{"formula": "Sc2O", "case": "thin (101)-oriented layer, ~12 Å thick, outermost Sc replaced by Lu", "xc": "MS-B86bl", "work function [eV]": 3.0}
{"formula": "YScO2", "sg": "R-3m, No. 166", "case": "(10-10) surface plane, 10.2 Å thick film", "xc": "r2SCAN+D3(BJ)-ATM", "work function [eV]": 3.0}
{"formula": "La5Cu4Zn", "sg": "P4/mmm, No. 123", "case": "(110) surface plane, 10.2 Å thick film", "xc": "r2SCAN", "work function [eV]": 2.8}
{"formula": "La2GaTe", "sg": "R-3m, No. 166", "case": "(11-20) surface plane, 8.6 Å thick film", "xc": "r2SCAN", "work function [eV]": 2.5}
{"formula": "Pd7InSb2As2", "sg": "C2/m, No. 12", "case": "(001) surface plane, 15.1 Å thick film", "xc": "r2SCAN", "work function [eV]": 4.8}
{"formula": "Pd3CuZn", "sg": "Cmcm", "case": "(001) surface, 4.0 Å film", "xc": "r2SCAN+SOC", "work function [eV]": 5.0}
{"formula": "Ti2Ta", "sg": "P6/mmm, No. 191", "case": "(10-11) surface plane, 11.3 Å thick film", "xc": "MGGAC", "remark": "doubtful: a label or description may not fit the structure that was computed", "work function [eV]": 4.6}
{"formula": "Nb5IrRh4", "sg": "P4/mmm", "case": "(101) surface, 5.6 Å film", "xc": "HSE06", "work function [eV]": 3.9}
{"formula": "ZrTaSn2Se8", "sg": "P2/m, No. 10", "case": "2D sheet, 1L nanosheet", "xc": "HSE12", "remark": "doubtful", "work function [eV]": 5.5}
{"formula": "Ag2PdSn", "sg": "P-6m2, No. 187", "case": "(11-20) surface plane, 6.0 Å thick film", "xc": "r2SCAN+SOC", "work function [eV]": 4.4}
{"formula": "WCu4Al3", "case": "thin (110)-oriented layer, roughly 8 angstroms thick", "xc": "PBEsol", "work function [eV]": 4.5}
{"formula": "BaZnInGa2", "sg": "Imm2, No. 44", "case": "(100) surface plane, 11.3 Å thick film", "xc": "PBEsol", "work function [eV]": 3.5}